{"formula": "Cs2LiPO4", "sg": "Pnma", "xc": "r2SCAN", "ρ [g cm⁻³]": 4.23, "energy relative to competing phases [meV/atom]": -16, "cohesion energy [eV per atom]": 4.66}
{"formula": "GaZrSe", "sg": "P4/nmm", "xc": "r2SCAN", "magnetic moment [Bohr magnetons per atom]": 0.00}
{"formula": "Y5TaWO12", "sg": "P-1", "case": "(01-1) surface", "xc": "r2SCAN", "remark": "may be polar", "surface formation energy [J/m^2]": 1.04}
{"formula": "GeMoS2Cl4", "sg": "P312", "xc": "r2SCAN+rVV10", "formation energy from the elements [eV per atom]": -1.07}
{"formula": "Ba4CuAsS3", "sg": "P6_3/mmc", "xc": "r2SCAN", "formation energy from the elements [eV per atom]": -1.91}
{"formula": "Tl2Zn3Mo6O16", "sg": "R-3m", "xc": "r2SCAN", "magnetic moment [Bohr magnetons per atom]": 0.00}
{"formula": "NbO(AsO4)", "sg": "Pnma", "xc": "r2SCAN, harmonic", "lowest zone-centre optical mode frequency calculated with r2SCAN (negative if imaginary) [1/cm]": 19, "r2SCAN frequency of the highest-lying Γ phonon before the LO-TO correction [1/cm]": 1011, "r2SCAN frequency of the softest cell-doubling mode (imaginary shown as negative) [1/cm]": 33, "r²SCAN minimum phonon frequency (negative if imaginary, otherwise set to 0) [1/cm]": 0, "highest phonon frequency calculated with r2SCAN [1/cm]": 1017, "average phonon frequency ⟨ω⟩ calculated with r2SCAN [1/cm]": 413}
{"formula": "Ag2BeSiSe4", "sg": "I-4", "xc": "r2SCAN", "calculated minimum direct energy gap [eV]": 1.89}
{"formula": "yttrium oxyorthogermanate (Y2GeO5)", "sg": "C2/c", "xc": "HSE06", "calculated minimum direct energy gap [eV]": 5.87, "calculated band gap including spin-orbit coupling [eV]": 5.86}
{"formula": "NaSr4SiS4", "sg": "Pban", "xc": "r2SCAN", "cell volume per atom [Å3/atom]": 26.9}
{"formula": "CuHg2Cd8MoTe8Se4", "sg": "Cm", "xc": "r2SCAN+rVV10", "ρ [g cm⁻³]": 6.20, "energy relative to competing phases [meV/atom]": 143, "cohesion energy [eV per atom]": 2.55}
{"formula": "BiAlS2", "sg": "P2/c", "case": "(11-1) surface", "xc": "r2SCAN", "E_vac − EF [eV]": 4.46}